{"formula": "La2Si2O7", "sg": "C2/m, #12", "case": "(110) slab, 11.4 Å film", "xc": "HSE", "ionization energy [eV]": 6.40}
{"formula": "ordered In0.5GaAl0.5Se3", "sg": "C2/c, #15", "case": "(110) slab, 8.4 Å film", "xc": "LDA", "ionization energy [eV]": 5.79}
{"formula": "ordered Mg0.5Hg0.5Se", "sg": "I-42d, #122", "case": "(110) slab, 8.5 Å film", "xc": "TASK", "ionization energy [eV]": 6.14}
{"formula": "Sr2Sb2Te", "sg": "I4/mmm, #139", "case": "(101) slab, 16.6 Å film", "xc": "r2SCAN+SOC", "ionization energy [eV]": 2.62}
{"formula": "Zn4STe3", "sg": "I-42m", "case": "(100) surface, 5.9 Å film", "xc": "GGA-PBEsol", "ionization energy [eV]": 5.43}
{"formula": "ordered InSe0.5S0.5", "case": "two-dimensional (2D) nanosheet", "xc": "HSE", "ionization energy [eV]": 6.66}
{"formula": "Mg2V2O7", "sg": "C2/m, #12", "case": "(110) slab, 5.0 Å film", "xc": "HSE", "ionization energy [eV]": 8.61}
{"formula": "CaPtAs", "sg": "Pmc21", "case": "(110) surface, 11.7 Å film", "xc": "r²SCAN", "ionization energy [eV]": 3.80}
{"formula": "Al2NP", "sg": "Cm, #8", "case": "(010) slab, 8.7 Å film", "xc": "HSE", "ionization energy [eV]": 5.78}
{"formula": "Na5InO4", "sg": "Pmmn, #59", "case": "(010) slab, 15.2 Å film", "xc": "r2SCAN+D4", "ionization energy [eV]": 3.75}
{"formula": "Ra2SrPo3", "sg": "P-3m1", "case": "(10-10) surface, 13.1 Å film", "xc": "HSE", "remark": "doubtful: the cell's symmetry or starting geometry may have kept it from a lower structure", "ionization energy [eV]": 4.07}
{"formula": "TiSiC2", "sg": "P-4m2, #115", "case": "(100) slab, 14.3 Å film", "xc": "HSE", "ionization energy [eV]": 4.78}
{"formula": "Cs2CuMnCl6", "sg": "I4/mmm, #139", "case": "(100) slab, 14.4 Å film", "xc": "GGA-PBEsol", "ionization energy [eV]": 5.60}
{"formula": "Mg2ZnS2Se", "sg": "Cmc21, #36", "case": "(110) slab, 12.0 Å film", "xc": "vdW-DF-cx", "ionization energy [eV]": 6.42}
{"formula": "ordered Cs0.5K0.5CdSb", "sg": "P-3m1, #164", "case": "(11-20) slab, 9.6 Å film", "xc": "HSE", "ionization energy [eV]": 4.03}
{"formula": "La2Ti2O7", "sg": "C2/m", "case": "(110) surface, 5.8 Å film", "xc": "r²SCAN", "ionization energy [eV]": 6.29}